Simulation summary

Cu2ZnGeSTe3 [Cm] by BEEF-vdW => average DOS within approximately ±0.4 eV of the Fermi level 0.149 states/eV per atom
ZrPdGe (zirconium palladium germanide) [Pnma, no. 62] by PET-OMat-S+D3(BJ) (machine-learned potential) => formation enthalpy -0.97 eV per atom